{"compound": "methylated a-SiO2 (SiOCH model) with 2.8 Si-CH3 and 1.4 OH per nm²", "system": "reaction O-[C3H9Si]* + NiCp2 → O-Ni(C5H5)* + [C3H9Si]C5H5 (NiCp2 = bis(cyclopentadienyl)nickel) at a full inhibitor layer of (dimethylamino)trimethylsilane (bound by SiMe3(NMe2) + H* → SiC3H9* + C2H7N; 0.7 per nm²), lateral cell area 1.45 nm², under 10 Pa of gas", "method": "transition-state theory on r2SCAN+rVV10", "remark": "not checked against measurements; an unconfirmed saddle; its electronic state is in doubt; one patch of a glass that a learned potential made; the slab may have a lower form; with estimated vibrations", "log10 of the prefactor of the reaction from the adsorbed state in s⁻¹ (250 °C)": 12.2, "log10 of the rate constant of the reaction from the adsorbed state in s⁻¹ (250 °C)": -14.2}
{"compound": "bare TiN(100)", "system": "reaction [C4H7O2]* + Ru(EtCp)2 → EtCp* + [C4H7O2]Ru(EtCp)* (Ru(EtCp)2 = bis(ethylcyclopentadienyl)ruthenium) at a full inhibitor layer of butanoic acid (bound by nPrCOOH → C4H7O2* + ½ H2; 5.6 per nm²), 1.78 nm² cell, gas at 10 Pa", "method": "transition-state theory on rev-vdW-DF2//r2SCAN+rVV10", "remark": "not checked against measurements; from a constrained structure, not a true saddle; with estimated vibrations", "log10 of the rate constant of the reaction from the adsorbed state in s⁻¹ (250 °C)": -65.4}
{"compound": "bare C54-TiSi2(001)", "system": "tetrakis(dimethylamido)hafnium adsorbed on a full inhibitor layer of ethanol (bound by EtOH → C2H5O* + H*; 5.1 per nm²), 1.57 nm² cell", "method": "optB88-vdW//r2SCAN+rVV10", "remark": "not checked against measurements; the slab has a lower form", "molecular adsorption energy (negative if bound) [eV]": -0.77}
{"compound": "amorphous HfO2 with 6.7 OH per nm²", "system": "reaction HfCl4 → HfCl3* + Cl* at a full inhibitor layer of butyltrihydroxysilane (bound by Si(nBu)(OH)3 + OH* → SiC4H11O3* + H2O; 4.2 per nm²), less one molecule per cell,, 1.19 nm² cell, gas at 10 Pa", "method": "transition-state theory on r2SCAN+rVV10", "remark": "not checked against measurements; from a constrained structure, not a true saddle; one patch of a glass that a learned potential made; the inhibitors move aside, over an unknown barrier; the reference layer relaxed to a lower form; the top may be a constrained point on the way into the layer; with estimated vibrations", "log10 of the prefactor of the reaction from the adsorbed state in s⁻¹ (250 °C)": 13.5, "log10 of the rate constant of the reaction from the adsorbed state in s⁻¹ (250 °C)": 7.0}